| crystal | space group | functional | energy of mixing from SnP and SnAs in the C2/m structure [meV/atom] |
|---|---|---|---|
| Sn3As2P | C2/m | SCAN+rVV10 | 3.762 |